DFT results

formula & case & theory & remark & result \\
\hline
the aqueous cleavage of the In-N bond of [In(OH)3-NH2]⁻ (a cluster model of InN in an alkali) by water & 3 further explicit waters, in pure water, hydrolysis & PBE0-D3(BJ)/SMD//B3LYP-D4 & this method missed its lab check; includes the metal's uptake of water; the metal may hold too few waters & Gibbs energy of the reactant complex relative to the separated reactants (25 °C) -57.4 kJ/mol; Gibbs energy of the transition state relative to the separated reactants (In-N breaks, 25 °C) -31.7 kJ/mol; Gibbs energy of the product complex relative to the separated reactants (25 °C) -39.9 kJ/mol \\
reaction in water in which HF and H$_3$O⁺ jointly split the Zr–N bond of a Zr(OH)$_3$-NHZr(OH)$_3$ cluster mimicking an oxidized zirconium nitride surface & route starting with metal binding of the new group, in 1 M pre-associated etchant with 3 extra explicit solvent waters & ωB97M-V/SMD//B3LYP-D4 & this method missed its lab check; includes the metal's uptake of water; the metal may hold too few waters; forms with a further bridge, which can be much lower, were left out & Gibbs energy of the reactant complex relative to the separated reactants (25 °C) -181.8 kJ/mol; Gibbs energy of the first transition state relative to the separated reactants (Zr-F forms, 25 °C) -172.1 kJ/mol; Gibbs energy of the intermediate relative to the separated reactants (with the bond whole and a new group other than water on the metal, 25 °C) -227.4 kJ/mol; Gibbs energy of the product complex relative to the separated reactants (25 °C) -288.4 kJ/mol \\
HF$_2$⁻-induced cleavage in water of the Si-Si bond in the SiF-Si dimer of a silicon cluster model (a nine-atom Si(100) cage plus H caps) & associative pathway, 3 additional explicit waters, etchant concentration 1 mol/L & PBE0-D3(BJ)/SMD//B3LYP-D4 & this method missed its lab check & Gibbs energy of the reactant complex relative to the separated reactants (25 °C) 32.3 kJ/mol; Gibbs energy of the first transition state relative to the separated reactants (Si-F forms, 25 °C) 51.9 kJ/mol; Gibbs energy of the first intermediate relative to the separated reactants (adduct, 25 °C) 34.7 kJ/mol; Gibbs energy of the second transition state relative to the separated reactants (Si-Si breaks, 25 °C) 47.5 kJ/mol; Gibbs energy of the second intermediate relative to the separated reactants (with the bond broken and a new group on the center, 25 °C) 53.0 kJ/mol; Gibbs energy of the third transition state relative to the separated reactants (Si-O forms and 2 H transfers, 25 °C) 67.7 kJ/mol \\
the aqueous cleavage of the Sc-O bond of ScF2(H2O)-OSc(OH)2(H2O) (a cluster model of Sc2O3) by HF with H3O⁺ & 3 further explicit waters, etchant at 1 mol/L, its parts already together, a path on which the metal first binds the new group & r2SCAN-D4/SMD//B3LYP-D4 & this method missed its lab check; includes the metal's uptake of water; the metal may hold too few waters; forms with a further bridge, which can be much lower, were left out & Gibbs energy of the reactant complex relative to the separated reactants (25 °C) -138.1 kJ/mol; Gibbs energy of the first transition state relative to the separated reactants (Sc-F forms, 25 °C) -129.0 kJ/mol; Gibbs energy of the intermediate relative to the separated reactants (with the bond whole and a new group other than water on the metal, 25 °C) -182.2 kJ/mol; Gibbs energy of the second transition state relative to the separated reactants (Sc-O breaks, 25 °C) -138.5 kJ/mol; Gibbs energy of the product complex relative to the separated reactants (25 °C) -158.9 kJ/mol \\
aqueous Ge–Ge hydrolysis of the germanium model cluster GeH(GeH$_3$)F–GeH$_3$ & pure water, 3 explicit water molecules added, via the associative pathway & LC-ωPBE-D3(BJ)/SMD//B3LYP-D4 & this method missed its lab check & Gibbs energy of the reactant complex relative to the separated reactants (25 °C) 21.8 kJ/mol; Gibbs energy of the first intermediate relative to the separated reactants (adduct, 25 °C) 17.1 kJ/mol; Gibbs energy of the second transition state relative to the separated reactants (Ge-Ge breaks and H transfer, 25 °C) 152.0 kJ/mol; Gibbs energy of the second intermediate relative to the separated reactants (with the bond broken and a new group on the center, 25 °C) 149.8 kJ/mol; Gibbs energy of the product complex relative to the separated reactants (25 °C) 13.5 kJ/mol \\
the aqueous cleavage of the Si-O bond of Si(OH)3-OH by F⁻ with NH4⁺ & 3 further explicit waters, etchant at 1 mol/L, its parts already together, associative path & ωB97M-V/C-PCM//B3LYP-D4 & this method missed its lab check & Gibbs energy of the reactant complex relative to the separated reactants (25 °C) 6.3 kJ/mol; Gibbs energy of the first transition state relative to the separated reactants (Si-F forms, 25 °C) 41.2 kJ/mol; Gibbs energy of the intermediate relative to the separated reactants (adduct, 25 °C) 19.1 kJ/mol; Gibbs energy of the second transition state relative to the separated reactants (Si-O breaks and H transfer, 25 °C) 45.7 kJ/mol; Gibbs energy of the product complex relative to the separated reactants (25 °C) 22.4 kJ/mol \\
cleavage of the Si–N bond of the silicon nitride cluster model Si(NH$_2$)$_2$F-NHSiH$_3$ by HCl in aqueous solution & associative mechanism, 3 additional explicit waters, preformed etchant complex at 1 mol/L & ωB97M-V/C-PCM//B3LYP-D4 & this method missed its lab check & Gibbs energy of the reactant complex relative to the separated reactants (25 °C) -24.4 kJ/mol; Gibbs energy of the first transition state relative to the separated reactants (Si-O forms, 25 °C) -7.4 kJ/mol; Gibbs energy of the first intermediate relative to the separated reactants (adduct, 25 °C) -38.3 kJ/mol; Gibbs energy of the second transition state relative to the separated reactants (H transfer, 25 °C) -1.5 kJ/mol; Gibbs energy of the second intermediate relative to the separated reactants (adduct, 25 °C) -27.2 kJ/mol; Gibbs energy of the third transition state relative to the separated reactants (H transfer, 25 °C) -22.9 kJ/mol \\
In–P hydrolysis (cluster: InCl$_2$(H$_2$O)-PH$_2$, model for: InP, reagent and solvent: water) & 3 extra explicit H2O, pure water, hydrolysis reaction & r2SCAN-D4/SMD//B3LYP-D4 & this method missed its lab check; includes the metal's uptake of water; the metal may hold too few waters & Gibbs energy of the reactant complex relative to the separated reactants (25 °C) 0.0 kJ/mol; Gibbs energy of the first transition state relative to the separated reactants (H transfer, 25 °C) 62.1 kJ/mol; Gibbs energy of the intermediate relative to the separated reactants (with the bond whole and no new group other than water on the metal, 25 °C) 19.3 kJ/mol; Gibbs energy of the second transition state relative to the separated reactants (In-P breaks, 25 °C) 34.9 kJ/mol; Gibbs energy of the product complex relative to the separated reactants (25 °C) 29.4 kJ/mol \\